Calculated properties

Si–Ge bond cleavage in SiH2F-GeH3 (a cluster model of SiGe) by F⁻ in aqueous solution, associative pathway, 3 additional explicit waters, etchant concentration 1 mol/L | LC-ωPBE-D3(BJ)/SMD//B3LYP-D4 (remark: this method missed its lab check) | free energy of the pre-reaction complex with respect to the isolated reactants at 25 °C: 41.0 kJ mol⁻¹ | free energy of intermediate 1 (adduct) at 25 °C with respect to the separated reactants: 5.1 kJ mol⁻¹ | G_rel of intermediate 2 (adduct, 25 °C, reference: reactants at infinite separation): 56.6 kJ mol⁻¹ | relative Gibbs energy of TS3 (Si-Ge scission, 25 °C, separated reactants = 0): 72.0 kJ mol⁻¹ | relative Gibbs energy of IM3 at 25 °C (bond broken, new group bound to the center, separated reactants = 0): 47.3 kJ mol⁻¹ | ΔG(TS4) vs. separated reactants (H transfer, 25 °C): 46.9 kJ mol⁻¹
gas-phase dissociative ionization e⁻ + TiCpBr3 → TiBr3 + Cp⁺ + 2 e⁻ | r²SCAN-D4//ωB97X-D3(BJ) (remark: not checked against measurements) | thermochemical onset at 0 K: 11.42 eV
water attack on B(OH)F–OSi(OH)3 with B–O bond rupture in the aqueous phase (molecular model of borosilicate glass), in neat water with 3 additional explicit waters, associative route | LC-ωPBE-D3(BJ)/SMD//B3LYP-D4 (remark: this method missed its lab check) | Gibbs free energy change from the separated reactants to the product complex at 25 °C: 11.4 kJ mol⁻¹
otherwise clean Si(001)-2×1, with its top layer of Ge, reaction SiH2* → Si* + H2(g) (elimination from an adsorbed fragment; the group's H leaves with one of its own H atoms) bridging the two atoms of one dimer (Ge and Ge), 2.36 nm² cell | HSE06-D3(BJ)//r²SCAN+rVV10 (remark: not checked against measurements; a higher saddle may lie on the way) | reaction barrier: 1.79 eV | E_a,rev (from adsorbed products): 0.33 eV